DFT results

According to r²SCAN, Ag2HgSiS4 [I-42m] has a high-frequency dielectric constant ε_∞ of 6.88, an ionic permittivity of 6.33, a refractive index n of 2.62, a birefringence of 0.117, a R (below E_g) of 0.201 and an electronic part of the polarisability (α_el) of 28.3 Å³ per formula unit.